First-principles data

Al substituting for Co at the Σ11 (113)[1-10] symmetric tilt grain boundary in fluorite CoSi2 (1.07 solute atoms per nm²) was studied in r²SCAN (remark: not checked against measurements), where its most-stable-site segregation energy, bulk CoSi2 same-site reference, negative when bound equals -0.89 eV.